{"formula": "diamond cubic Si", "sg": "Fd-3m", "case": "Pt on Si's site next to Sb on Si's site, charge 0, spin 1/2, about Cs symmetry", "xc": "PBEsol on HSE06 geometries", "integrated spin density summed over all Pt sites [electrons]": 0.17, "integrated spin density summed over all Sb sites [electrons]": 0.02, "integrated spin density summed over all Si sites [electrons]": 0.81}